| Compound | Symmetry | System | Functional | Calculated electronic band gap [eV] |
|---|---|---|---|---|
| Be3Al4O9 | No. 1 | - | HSE06 | 6.81 |
| Li4SrCu3F12 | No. 204 | - | HSE06 | 5.55 |
| CaY4Si3O13 | No. 147 | - | r2SCAN+rVV10 | 5.49 |
| Bi3SbS6 | P21/m | - | DD-RSH-CAM with spin-orbit coupling | 1.14 |
| Rh15Pt9Sn4 | No. 12 | - | r2SCAN | 0.00 |
| AlHf7Ge15AsO48 | No. 1 | non-spin-polarized | r2SCAN | 3.02 |
| V2O5·3H2O | No. 5 | - | HSE06 | 3.68 |
| B4AsP3 | P3m1 | - | r2SCAN+rVV10 | 1.08 |